| compound | symmetry | case | measured | theory | remark | result |
|---|---|---|---|---|---|---|
| FeNi | P4/mmm | on the lattice of FePd | unstrained Fe0.5Ni0.5 (alloy, Fm-3m): saturation moment per atom 1.56 μB (single crystal, 300 K, disordered, volume magnetization) | LDA (VWN) | - | magnetic moment per atom 1.71 Bohr magnetons per atom |
| AlVCSi | R3m, rhombohedral | - | - | PET-OMat-S (machine-learned potential) | - | bulk modulus 152 GPa |
| PbZnTe2 | P-4m2 | - | - | PBE+D3(BJ) | doubtful: the cell is unstable against strain in DFT | single-crystal elastic constant C11 49.66 GPa; single-crystal elastic constant C12 24.72 GPa; single-crystal elastic constant C13 38.82 GPa; single-crystal elastic constant C33 66.51 GPa; single-crystal elastic constant C44 -25.81 GPa |
| cubic Laves phase Ir2Ca | - | - | - | PBE | - | mean density of states in a window of roughly ±0.2 eV centred on E_F 0.958 states/eV per atom |
| anatase-type SnO2 | I41/amd | -4.5% biaxial strain in the (100) plane, other dimensions held | unstrained SnO2 (P42/mnm): band gap 3.5 eV (approximate) | HSE06@PBE | - | calculated E_g^dir 4.718 eV |
| RuNiAl2 | P4mm | - | - | RPBE | - | V/N 13.1 Å3/atom |
| Cu3Cl2Br | Immm, orthorhombic | - | - | PET-OMat-S (machine-learned potential) | without LO-TO splitting | highest Γ-point phonon frequency 173 cm⁻¹ |
| ordered InP0.4As0.4Sb0.2 | R3m, rhombohedral | - | - | PET-OMAD-S (machine-learned potential) | - | bulk modulus 54 GPa |